DFT results

Formula & Space group & Functional & First moment of the normalized HSE06 phonon DOS [cm^-1] & ZPE (HSE06) [meV per atom] & HSE06 frequency of the lowest cell-doubling zone-boundary mode (imaginary modes shown as negative) [cm^-1] & Phonon ω$_{max}$ (HSE06) [cm^-1] & 1D u$_{rms}$ (Cu, 0 K, HSE06) [Å] & Cu mean force constant ⟨F⟩ from HSE06 [N/m] \\
\hline
KCuS$_2$ & No. 127 & harmonic phonons in HSE06 (as a correction to r²SCAN's) & 189 & 35.2 & 29 & 403 & 0.0477 & 222 \\